Computed values

r2SCAN+rVV10 gives a (110) slab of BeHgTe2 (I-42d) a surface energy of 0.39 J/m².
r2SCAN gives a (100) slab of O3Ta2Ti (P4/mmm) a surface energy of 1.69 J/m².
r2SCAN predicts that the (0001) surface of KBeP (P63/mmc) has a surface energy of 0.63 J/m².
r2SCAN predicts that a (010) slab of In2LaPt (Cmcm) has a surface energy of 0.90 J/m².
r2SCAN gives the (100) surface of Pt5Si3 (Pbam) a surface energy of 1.27 J/m².
r2SCAN gives a (2-1-13) slab of AlLa2O6Rh (R-3) a surface energy of 1.71 J/m².
PBEsol predicts that the (0001) surface of RbLaO(CO3) (P-6m2) has a surface energy of 0.60 J/m².
r2SCAN+rVV10 gives a (0001) slab of CsN4O2Pa3 (P-3m1) (remark: may be polar) a surface energy of 1.11 J/m².
r2SCAN predicts that the (110) surface of TiNiZn2 (Fm-3m) (no spin) has a surface energy of 1.76 J/m².
r2SCAN gives the (10-17) surface of Al3RuO6 (R3) (remark: may be polar) a surface energy of 1.81 J/m².
r2SCAN gives a (011) slab of As6Ir2Ni4Sr3 (Immm) (no spin) a surface energy of 0.50 J/m².
r2SCAN gives a (0001) slab of O25P6Si2Sn3 (R-3) a surface energy of 1.03 J/m².
r2SCAN predicts that a (110) slab of SrZn12 (I4/mmm) has a surface energy of 0.91 J/m².
r2SCAN gives a (103) slab of BBe2NaO4 (I-42m) a surface energy of 0.21 J/m².
r2SCAN gives a (10-1) slab of P2Ra2S6 (P2_1/c) a surface energy of 0.24 J/m².
r2SCAN gives a (11-23) slab of O9Ti4V2 (P-3c1) a surface energy of 1.53 J/m².
r2SCAN gives the (112) surface of ZnSeO4 (I-4) a surface energy of 0.47 J/m².
r2SCAN predicts that a (010) slab of Lu2MgO6Pt (P2_1/c) has a surface energy of 1.88 J/m².
r2SCAN predicts that a (11-22) slab of Ag4NiSn4 (P-6m2) (no spin) (remark: perhaps lowered by a distortion) has a surface energy of 0.72 J/m².
r2SCAN+rVV10 predicts that a (010) slab of HfLu2S6Sn (Pmc2_1) (another cut) has a surface energy of 0.24 J/m².
r2SCAN predicts that the (2-1-16) surface of Ti9C8 (R-3) has a surface energy of 1.95 J/m².
PBEsol predicts that a (10-11) slab of H2RuThZn (P6_3/mmc) has a surface energy of 1.39 J/m².
r2SCAN predicts that the (150) surface of Ta3SiC (Cmcm) has a surface energy of 2.41 J/m².
r2SCAN gives a (10-14) slab of AcGe3 (R-3m) (remark: perhaps lowered by a distortion) a surface energy of 0.54 J/m².